| Compound | Space group | System | Method | Remark | Result |
|---|---|---|---|---|---|
| tetragonal ordered Hf0.75Ti0.25O2 | I-42m | antisite Hf on the Ti sublattice, Δμ at the growth limit of lowest defect ΔH_f | r²SCAN with HSE06 band edges | further charges may be stable | formation energy with Fermi level at valence band top (charge 0) 0.42 eV |
| monoclinic MoV2O8 | C2/m | positive charge carriers (holes) | HSE06 + SOC | - | Seebeck coefficient at 600 K (doping 1e+18 per cm³) 721 μV/K; Seebeck coefficient at 600 K (doping 1e+19 per cm³) 583 μV/K; Seebeck coefficient at 600 K (doping 1e+20 per cm³) 386 μV/K; Seebeck coefficient at 600 K (doping 1e+21 per cm³) 194 μV/K |